Calculated properties

Crystal, Symmetry, Case, Method, Remark, Result
tetragonal Sr2H2ClBr, P4mm, "S at the Cl position (S_Cl), substitution level 1/4", PBE+D3(BJ), -, cell spin magnetic moment 1 μB; maximum local spin moment 0.595 μB
α-PbO2, -, "neutral Pb vacancy (V_Pb), periodic cell with 24 atoms", DFT-PBEsol, -, cell spin magnetic moment 4.031 μB; maximum local spin moment 0.599 μB
Sn3Ge3N8, R3, "neutral N vacancy (next to 3 Ge), 28-atom cell", WC, doubtful, cell spin magnetic moment 0.109 μB; maximum local spin moment 0.020 μB
tetragonal In2GaAlN4, I-4, "Cd at the Ga position (Cd_Ga), substitution level 1/4", DFT (LDA), doubtful, cell spin magnetic moment 0.000 μB; maximum local spin moment 0.000 μB
monoclinic Mn2V2O7, C2/m, "F at the O position (F_O) (4-fold site), substitution level 1/21", DFT-PBEsol, -, cell spin magnetic moment 31 μB; maximum local spin moment 3.722 μB
rhombohedral HfZnO3, R32, "neutral F in an interstitial position (F_i), periodic cell with 40 atoms", DFT-PBEsol, "doubtful: the moment doesn't fit the electron count, so bands are partly filled on this k-mesh", cell spin magnetic moment 0.832 μB; maximum local spin moment 0.123 μB
rhombohedral ScAlO3, R-3, "neutral Sc vacancy (V_Sc), periodic cell with 40 atoms", DFT (LDA), -, cell spin magnetic moment 2.999 μB; maximum local spin moment 0.330 μB
W2MoS3Se3, -, "P at the Se position (P_Se) (site 3 of 3) in a sheet, 16.7% P-doped", hybrid DFT (HSE06), doubtful, cell spin magnetic moment 0.000 μB; maximum local spin moment 0.000 μB
w-BN, P6_3mc, "neutral N self-interstitial (N_i), periodic cell with 36 atoms", DFT-PBEsol, -, cell spin magnetic moment 1 μB; maximum local spin moment 0.241 μB
rhombohedral NiO, R-3m, "neutral H in an interstitial position (H_i), periodic cell with 28 atoms", DFT-PBEsol, "doubtful: the moment doesn't fit the electron count, so bands are partly filled on this k-mesh", cell spin magnetic moment 0.804 μB; maximum local spin moment 1.261 μB
paraelectric SbSI, -, "Te at the I position (Te_I), substitution level 1/8", DFT (LDA), -, cell spin magnetic moment 0.993 μB; maximum local spin moment 0.575 μB
monoclinic GeSi5N8, Pm, "neutral N vacancy (V_N) (site 5 of 8), periodic cell with 28 atoms", DFT-PBEsol, doubtful, cell spin magnetic moment 0.433 μB; maximum local spin moment 0.168 μB
tetragonal ZrO2, P4_2/nmc, "Bi at the Zr position (Bi_Zr), substitution level 1/8", rSCAN, -, cell spin magnetic moment 1 μB; maximum local spin moment 0.131 μB
trigonal CdZnS2, P3m1, "N at the S position (N_S) (next to 3 Cd and 1 Zn), 25% N-doped", DFT-PBE, "doubtful: the moment doesn't fit the electron count, so bands are partly filled on this k-mesh", cell spin magnetic moment 0.706 μB; maximum local spin moment 0.407 μB
monoclinic ScCu3In2O6, C2/m, "N at the O position (N_O) (site 1 of 2), substitution level 1/18", DFT-PBEsol, -, cell spin magnetic moment 1 μB; maximum local spin moment 0.146 μB
trigonal Sc2Ge2Te5, P-3m1, "Br at the Te position (Br_Te) (next to 6 Ge), substitution level 1/20", DFT (LDA), doubtful, cell spin magnetic moment 0.172 μB; maximum local spin moment 0.006 μB
TiSnS3Se, P3m1, "Bi substituting for Sn, 1 in 4", DFT (LDA), doubtful, cell spin magnetic moment 0.000 μB; maximum local spin moment 0.000 μB
tetragonal Sn3N4, I4_1/amd, "In at the Sn position (In_Sn) (4-fold site), substitution level 1/12", DFT-PBEsol, "doubtful: the run may have ended in a false, metastable or unconverged electronic or spin state", cell spin magnetic moment 0.000 μB; maximum local spin moment 0.000 μB
InAlN2, Cm, "neutral Al vacancy (site 2 of 3), 36-atom cell", DFT-PBEsol, -, cell spin magnetic moment 3.001 μB
CoAl2O4, Fd-3m, "neutral Al-on-Co antisite, 56-atom cell", DFT (r2SCAN), "doubtful: the moment doesn't fit the electron count, so bands are partly filled on this k-mesh", cell spin magnetic moment 3.039 μB; maximum local spin moment 2.346 μB
cubic Mg4TeSe3, P-43m, "neutral Mg vacancy (V_Mg), periodic cell with 32 atoms", SCAN, -, cell spin magnetic moment 2 μB; maximum local spin moment 0.322 μB
InGaSe2, -, "Si at the Ga position (Si_Ga) in a sheet, substitution level 1/9", DFT-PBE, doubtful, cell spin magnetic moment 0.174 μB; maximum local spin moment 0.022 μB
cubic Cs2TlFeF6, Fm-3m, "Hg at the Tl position (Hg_Tl), substitution level 1/4", DFT (LDA), "doubtful: the moment doesn't fit the electron count, so bands are partly filled on this k-mesh", cell spin magnetic moment 18.86 μB; maximum local spin moment 4.062 μB
Hf3SSe5, P3m1, "neutral Hf vacancy (site 3 of 3), 63-atom cell", DFT (LDA), doubtful, cell spin magnetic moment 0.002 μB